First-principles data

LaIr$_2$Si$_4$ (space group #62) by DFT (r2SCAN) => lightness in the CIE L*a*b* color space 73, CIE a* 0.00, colour coordinate b* -3, C* (CIELAB color) 3
Y$_2$ScRhGa$_3$Sn$_2$ (space group #38) by DFT (r2SCAN) => lightness in the CIE L*a*b* color space 78, CIE a* -2, colour coordinate b* 2, C* (CIELAB color) 3
LaYCu$_{10}$ (space group #47) by DFT (r2SCAN) => lightness in the CIE L*a*b* color space 79, CIE a* 4, colour coordinate b* 7, C* (CIELAB color) 8
Ho$_2$InGe$_2$ (space group #127) by DFT (r2SCAN) => lightness in the CIE L*a*b* color space 78, CIE a* 6, colour coordinate b* 0.00, C* (CIELAB color) 6
Sc$_2$MgPd$_4$Al (space group #123) by DFT (r2SCAN) => lightness in the CIE L*a*b* color space 71, CIE a* 5, colour coordinate b* 10, C* (CIELAB color) 11
W2Rh9Zn (space group P4/mmm) by DFT (r2SCAN) => lightness in the CIE L*a*b* color space 86, CIE a* -2, colour coordinate b* -3, C* (CIELAB color) 3
Y$_2$AuZn$_3$Al$_4$ (space group #115) by DFT (r2SCAN) => lightness in the CIE L*a*b* color space 79, CIE a* -1, colour coordinate b* 1, C* (CIELAB color) 2
Mg$_5$In$_6$Bi (space group #71) by DFT (r2SCAN) => lightness in the CIE L*a*b* color space 94, CIE a* 0.00, colour coordinate b* 1, C* (CIELAB color) 1
Y$_8$AuGe$_3$Te$_4$ (space group #166) by r2SCAN+rVV10 => lightness in the CIE L*a*b* color space 66, CIE a* 2, colour coordinate b* 1, C* (CIELAB color) 3
VNi$_{12}$Sn$_3$ (space group #123) by DFT (r2SCAN) => lightness in the CIE L*a*b* color space 85, CIE a* -1, colour coordinate b* 7, C* (CIELAB color) 7
Fe$_2$Rh (space group #139) by DFT (r2SCAN) => lightness in the CIE L*a*b* color space 80, CIE a* 0.00, colour coordinate b* 0.00, C* (CIELAB color) 0.00
SrPd$_7$Sb$_2$P$_2$ (space group #12) by DFT (r2SCAN) => lightness in the CIE L*a*b* color space 76, CIE a* 2, colour coordinate b* 8, C* (CIELAB color) 8